First-principles data

With GW (G0W0@PBE), we obtain for In2SeS [P-3m1] a computed E_gap of 1.33 eV.

With SG4, we obtain for YLa7O12 [Pm, #6] (ε_biax = -1.6% in the (001) plane) a computed E_gap of 2.18 eV.

With PBEsol+D3, we obtain for wurtzite GeC [P63mc, #186] (ε_biax = -2.25% in the (0001) plane) a computed E_gap of 2.17 eV.

With PBE0, we obtain for ordered In0.2Sc0.8N [I4/m, #87] (ε_biax = -0.75% in the (001) plane) a computed E_gap of 2.67 eV.

Calculations on Si6CSn4Ge [P1, #1] (external pressure of 4 GPa) with HSE06 hybrid DFT yield a computed E_gap of 0.37 eV.

With HSE06 hybrid DFT, we obtain for CdZn2O3 [Cmc21, #36] a computed E_gap of 1.87 eV.

Calculations on Mn4Ni5 [I4/m] with PBEsol+DMFT yield a computed E_gap of 0.00 eV.

With DFT (PBEsol), we obtain for ZnPb2Ge2O7 [P-421m, #113] (external pressure of 6 GPa) a computed E_gap of 1.96 eV.